First-principles data

C3H4LiN7O in P-1, holes; r2SCAN + spin-orbit coupling; thermopower at 600 K for a doping level of 1e+18 cm⁻³: 766 μV/K; thermopower at 600 K for a doping level of 1e+19 cm⁻³: 568 μV/K; thermopower at 600 K for a doping level of 1e+20 cm⁻³: 368 μV/K; thermopower at 600 K for a doping level of 1e+21 cm⁻³: 163 μV/K
ZnPtO3 in R-3, No. 148, electron carriers; HSE06 + spin-orbit coupling; thermopower at 600 K for a doping level of 1e+18 cm⁻³: -744 μV/K; thermopower at 600 K for a doping level of 1e+19 cm⁻³: -545 μV/K; thermopower at 600 K for a doping level of 1e+20 cm⁻³: -348 μV/K; thermopower at 600 K for a doping level of 1e+21 cm⁻³: -156 μV/K
InAl2Sb3 in Cc, No. 9, electron carriers; r2SCAN + spin-orbit coupling; thermopower at 600 K for a doping level of 1e+18 cm⁻³: -612 μV/K; thermopower at 600 K for a doping level of 1e+19 cm⁻³: -416 μV/K; thermopower at 600 K for a doping level of 1e+20 cm⁻³: -230 μV/K; thermopower at 600 K for a doping level of 1e+21 cm⁻³: -90 μV/K
BaLaAgO3 in P21/m, electrons; r2SCAN + spin-orbit coupling; thermopower at 600 K for a doping level of 1e+18 cm⁻³: -643 μV/K; thermopower at 600 K for a doping level of 1e+19 cm⁻³: -446 μV/K; thermopower at 600 K for a doping level of 1e+20 cm⁻³: -260 μV/K; thermopower at 600 K for a doping level of 1e+21 cm⁻³: -116 μV/K
MgTiN2 in R-3m, No. 166, electron carriers; HSE06 + spin-orbit coupling; thermopower at 600 K for a doping level of 1e+18 cm⁻³: -608 μV/K; thermopower at 600 K for a doping level of 1e+19 cm⁻³: -411 μV/K; thermopower at 600 K for a doping level of 1e+20 cm⁻³: -220 μV/K; thermopower at 600 K for a doping level of 1e+21 cm⁻³: -75 μV/K
Ca4MgF10 in I4/m, No. 87, electron carriers; r2SCAN + spin-orbit coupling; thermopower at 600 K for a doping level of 1e+18 cm⁻³: -511 μV/K; thermopower at 600 K for a doping level of 1e+19 cm⁻³: -314 μV/K; thermopower at 600 K for a doping level of 1e+20 cm⁻³: -136 μV/K
ordered Sr0.25Ca0.75S in Cmmm, No. 65, positive charge carriers (holes); r2SCAN + spin-orbit coupling; thermopower at 600 K for a doping level of 1e+18 cm⁻³: 649 μV/K; thermopower at 600 K for a doping level of 1e+19 cm⁻³: 452 μV/K; thermopower at 600 K for a doping level of 1e+20 cm⁻³: 263 μV/K; thermopower at 600 K for a doping level of 1e+21 cm⁻³: 112 μV/K
Hg(OH)F in P2_12_12_1, No. 19, positive charge carriers (holes); HSE06 + spin-orbit coupling; thermopower at 600 K for a doping level of 1e+18 cm⁻³: 744 μV/K; thermopower at 600 K for a doping level of 1e+19 cm⁻³: 546 μV/K; thermopower at 600 K for a doping level of 1e+20 cm⁻³: 351 μV/K; thermopower at 600 K for a doping level of 1e+21 cm⁻³: 169 μV/K
GaF3 in Cmcm, No. 63, electron carriers; r2SCAN + spin-orbit coupling; thermopower at 600 K for a doping level of 1e+18 cm⁻³: -498 μV/K; thermopower at 600 K for a doping level of 1e+19 cm⁻³: -302 μV/K; thermopower at 600 K for a doping level of 1e+20 cm⁻³: -127 μV/K
PdSeO3 in P21/m, holes; r2SCAN + spin-orbit coupling (remark: The undoped crystal's own electrons and holes change the coefficient by 10 μV/K or more up to 10¹⁸ per cm³ at 900 K, and the second set's often at heavier doping and lower temperature too. Those values hang on the gap, and on giving electrons and holes the same relaxation time. r2SCAN usually makes a gap too narrow. HSE06 gives these bands a gap of 2.80 eV); thermopower at 600 K for a doping level of 1e+18 cm⁻³: 722 μV/K; thermopower at 600 K for a doping level of 1e+19 cm⁻³: 524 μV/K; thermopower at 600 K for a doping level of 1e+20 cm⁻³: 328 μV/K; thermopower at 600 K for a doping level of 1e+21 cm⁻³: 150 μV/K
Ba3Ga3NbSi2O14 in P321, No. 150, positive charge carriers (holes); HSE06 + spin-orbit coupling; thermopower at 600 K for a doping level of 1e+18 cm⁻³: 770 μV/K; thermopower at 600 K for a doping level of 1e+19 cm⁻³: 572 μV/K; thermopower at 600 K for a doping level of 1e+20 cm⁻³: 374 μV/K; thermopower at 600 K for a doping level of 1e+21 cm⁻³: 178 μV/K
Sr3Ca3As4P2 in P-62m, No. 189, electron carriers; HSE06 + spin-orbit coupling; thermopower at 600 K for a doping level of 1e+18 cm⁻³: -525 μV/K; thermopower at 600 K for a doping level of 1e+19 cm⁻³: -333 μV/K; thermopower at 600 K for a doping level of 1e+20 cm⁻³: -162 μV/K; thermopower at 600 K for a doping level of 1e+21 cm⁻³: -69 μV/K
ZrPdSi in Pnma, No. 62, positive charge carriers (holes); r2SCAN + spin-orbit coupling (remark: The undoped crystal's own electrons and holes change the coefficient by 10 μV/K or more up to 10²¹ per cm³ at 300 K, up to 10²¹ at 600 K and up to 10²¹ at 900 K, and the second set's often at heavier doping and lower temperature too. Those values, of which some even have their sign reversed, hang on the overlap, and on giving electrons and holes the same relaxation time. HSE06 gives these bands no gap); thermopower at 600 K for a doping level of 1e+18 cm⁻³: -10 μV/K; thermopower at 600 K for a doping level of 1e+19 cm⁻³: -9 μV/K; thermopower at 600 K for a doping level of 1e+20 cm⁻³: 4 μV/K; thermopower at 600 K for a doping level of 1e+21 cm⁻³: 66 μV/K
rhombohedral DyOF, positive charge carriers (holes); HSE06 hybrid DFT; thermopower at 600 K for a doping level of 1e+18 cm⁻³: 777 μV/K; thermopower at 600 K for a doping level of 1e+19 cm⁻³: 578 μV/K; thermopower at 600 K for a doping level of 1e+20 cm⁻³: 380 μV/K; thermopower at 600 K for a doping level of 1e+21 cm⁻³: 182 μV/K
Sr3Ta2O8 in R-3m, No. 166, electron carriers; HSE06 + spin-orbit coupling; thermopower at 600 K for a doping level of 1e+18 cm⁻³: -476 μV/K; thermopower at 600 K for a doping level of 1e+19 cm⁻³: -281 μV/K; thermopower at 600 K for a doping level of 1e+20 cm⁻³: -111 μV/K
HgCd2Te2Se in Cmc2_1, No. 36, electron carriers; r2SCAN + spin-orbit coupling (remark: The undoped crystal's own electrons and holes change the coefficient by 10 μV/K or more up to 10¹⁸ per cm³ at 900 K, and the second set's often at heavier doping and lower temperature too. Those values hang on the gap, and on giving electrons and holes the same relaxation time. r2SCAN usually makes a gap too narrow. HSE06 gives these bands a gap of 0.78 eV); thermopower at 600 K for a doping level of 1e+18 cm⁻³: -232 μV/K; thermopower at 600 K for a doping level of 1e+19 cm⁻³: -94 μV/K